Computed values

According to r2SCAN meta-GGA, the (110) surface of Ti7Sn4 [C2/m] has an adsorption energy of the undissociated H2O molecule with the r²SCAN meta-GGA of -1.08 eV.

At the HSE06 hybrid DFT level, Ru8GaSr7F48 [P1] shows a theoretical E_g of 0.00 eV.